Computed values

compound	case	theory	remark	result
thermal ALD of Mo5Si3 on Si-terminated Mo5Si3(110) from Mo(N(CH3)2)4, then SiH3Cl	doses: 10 Pa for 2 s then 100 Pa for 10 s, with 5 s purges	a mean-field microkinetic model on RPBE//rev-vdW-DF2 (worse than guessing on published processes)	this model missed its lab check; growth from the precursor alone may be false; the model has no sink for the precursor's carbon, so any that stays limits growth; saturation is unsure, as dense layers rebuild the surface; no growth of Mo5Si3; that may be false, as this functional puts deposition too far uphill	net per-cycle Mo growth at 400 °C 0.00 atoms/nm²; net per-cycle Si growth at 400 °C 0.00 atoms/nm²
thermal Mo ALD on Mo(110) with MoHCp(CO)3 as the precursor and NH3 as the co-reactant	doses: 10 Pa for 2 s then 100 Pa for 10 s, with 5 s purges	a mean-field microkinetic model on rev-vdW-DF2 (worse than guessing on published processes)	this model missed its lab check; the model has no sink for the precursor's carbon, so any that stays limits growth; no growth of Mo, with solid C favoured; that may be false, as this functional puts deposition too far uphill	net per-cycle Mo growth at 400 °C 0.035 atoms/nm²